| compound | space group | theory | mean interatomic distance between iodine and its 3 nearest neighbouring atoms [Å] | mean interatomic distance between chlorine and its 3 nearest neighbouring atoms [Å] |
|---|---|---|---|---|
| MnCd2I2Cl4 | C2/m | r²SCAN+rVV10 | 2.917 | 2.627 |
| ZnCu2I3Cl | Cm | DFT-r2SCAN | 2.608 | 2.364 |